Formula; Space group; Theory; Result
KNaIrF6; P312; DFT (r2SCAN); "effective density of valence states at 300 K 1.8e+21 per cm³; distance to the next valence band of its spin 0.00 eV; distance to the valence top of the other spin 0.29 eV"
CsFePdF6; P312; r2SCAN+U; "effective density of valence states at 300 K 8.5e+20 per cm³; distance to the next valence band of its spin 0.00 eV; distance to the valence top of the other spin 0.26 eV"
La6FeSn2S14; P3; DFT (r2SCAN); "effective density of valence states at 300 K 2.2e+20 per cm³; distance to the next valence band of its spin 0.99 eV; distance to the valence top of the other spin 0.71 eV"
Mn2Fe(PO4)3; C2/c; r2SCAN+U; "effective density of valence states at 300 K 6e+19 per cm³; distance to the next valence band of its spin 0.03 eV; distance to the valence top of the other spin 0.98 eV"
Rb2UBr4Cl2; C2/m; r2SCAN+U; "effective density of valence states at 300 K 1.3e+20 per cm³; distance to the next valence band of its spin 0.07 eV; distance to the valence top of the other spin 0.95 eV"
Ti3VO8; C222; r2SCAN+U; "effective density of valence states at 300 K 3.9e+20 per cm³; distance to the next valence band of its spin 1.58 eV; distance to the valence top of the other spin 1.34 eV"
Cs3Np3ZrSe8; R-3m; r2SCAN+rVV10; "effective density of valence states at 300 K 5.6e+19 per cm³; distance to the next valence band of its spin 0.00 eV; distance to the valence top of the other spin 1.57 eV"
MnCmO3; Pnma; r2SCAN+U; "effective density of valence states at 300 K 1.3e+20 per cm³; distance to the next valence band of its spin 0.49 eV; distance to the valence top of the other spin 0.75 eV"
Fe7Se8; P3121; DFT (r2SCAN); "effective density of valence states at 300 K 2e+20 per cm³; distance to the next valence band of its spin 0.00 eV; distance to the valence top of the other spin 0.00 eV"
Pa3NpN7; Cmcm; DFT (r2SCAN); "effective density of valence states at 300 K 9.5e+20 per cm³; distance to the next valence band of its spin 0.00 eV; distance to the valence top of the other spin 0.15 eV"
Ba3CeTiS6; R-3c; r2SCAN+rVV10; "effective density of valence states at 300 K 4.6e+20 per cm³; distance to the next valence band of its spin 0.01 eV; distance to the valence top of the other spin 0.49 eV"
CrPoBr; P3m1; r2SCAN+rVV10; "effective density of valence states at 300 K 2.7e+19 per cm³; distance to the next valence band of its spin 0.00 eV; distance to the valence top of the other spin 0.83 eV"
SrCr2(P2O7)2; P-1; r2SCAN+U; "effective density of valence states at 300 K 1.9e+20 per cm³; distance to the next valence band of its spin 0.05 eV; distance to the valence top of the other spin 1.06 eV"
C8H11Cl3CuN4O3; P-1; r2SCAN+rVV10; "effective density of valence states at 300 K 5.4e+20 per cm³; distance to the next valence band of its spin 0.01 eV; distance to the valence top of the other spin 0.19 eV"
K2Pu3O8(TeO3)2; P-1; DFT (r2SCAN); "effective density of valence states at 300 K 3.8e+20 per cm³; distance to the next valence band of its spin 0.18 eV; distance to the valence top of the other spin 0.56 eV"
Na2CrH2F8; C2/m; r2SCAN+U; "effective density of valence states at 300 K 1e+21 per cm³; distance to the next valence band of its spin 0.01 eV; distance to the valence top of the other spin 1.48 eV"
BaW2O6; C2/m; r2SCAN+U; "effective density of valence states at 300 K 2.8e+20 per cm³; distance to the next valence band of its spin 0.23 eV; distance to the valence top of the other spin 2.17 eV"
PbYbBr4; P2/m; r2SCAN+rVV10; "effective density of valence states at 300 K 6.6e+21 per cm³; distance to the next valence band 0.00 eV"
C12H12N10NiO4S2; P-1; r2SCAN+rVV10; "effective density of valence states at 300 K 6.8e+20 per cm³; distance to the next valence band of its spin 0.00 eV; distance to the valence top of the other spin 0.10 eV"
Na2Tl2CoF6; C2/m; r2SCAN+U; "effective density of valence states at 300 K 6.4e+19 per cm³; distance to the next valence band of its spin 0.08 eV; distance to the valence top of the other spin 0.40 eV"
C13H9CoNO5; C2/c; r2SCAN+rVV10; "effective density of valence states at 300 K 3.4e+20 per cm³; distance to the next valence band of its spin 0.28 eV; distance to the valence top of the other spin 0.60 eV"
TlV(SO4)2; P-3; r2SCAN+U; "effective density of valence states at 300 K 5.7e+20 per cm³; distance to the next valence band of its spin 0.11 eV; distance to the valence top of the other spin 1.25 eV"
Gd3Fe4CmO12; Pm; r2SCAN+U; "effective density of valence states at 300 K 2.8e+20 per cm³; distance to the next valence band of its spin 0.01 eV; distance to the valence top of the other spin 0.13 eV"
Fe3O2F4; Cmmm; r2SCAN+U; "effective density of valence states at 300 K 1e+21 per cm³; distance to the next valence band of its spin 0.00 eV; distance to the valence top of the other spin 0.11 eV"